{"compound": "gaseous PtF2", "method": "ωB97M-V//PBE0-D3(BJ)", "remark": "spin-orbit coupling is treated only roughly", "energy of the broken-symmetry singlet relative to the triplet [kJ mol⁻¹]": 35.6}
{"compound": "gaseous NiF2", "method": "ωB97M-V//PBE0-D3(BJ)", "energy of the broken-symmetry singlet relative to the triplet [kJ mol⁻¹]": 67.6}
{"compound": "gaseous ZrBr2", "method": "ωB97M(2)//PBE0-D3(BJ)", "remark": "a ground state's spin is unsure", "energy of the broken-symmetry singlet relative to the triplet [kJ mol⁻¹]": 14.7}
{"compound": "gaseous Ru(Me-amd)2", "system": "Me-amd: N,N'-dimethylacetamidinato", "method": "ωB97M-V//PBE0-D3(BJ)", "energy of the broken-symmetry singlet relative to the triplet [kJ mol⁻¹]": 32.1}